formula & system & theory & remark & iridium-carbon distance in the activated complex (bond being broken) [Å] & imaginary frequency of the transition state (magnitude, rigid slab) [cm⁻¹] & transition-state net Bader charge of the adsorbate [e] & ZPE correction to the forward barrier [eV] \\
\hline
reaction Ir(chd)* → Ir* + chd* on Ir(111) & chd: 1,3-cyclohexadiene & rev-vdW-DF2 & DFT didn't follow the whole path & 2.14 & 128 & -0.15 & -0.15 \\